formula & symmetry & case & method & frequency of the lowest Γ-point optical mode (negative values denote imaginary frequencies) [cm^-1] \\
\hline
ordered GaP0.8Sb0.2 & Imm2 & (100) biaxial strain, ε_∥ = +1%, ε_⊥ = 0 & PBEsol & 55.89 \\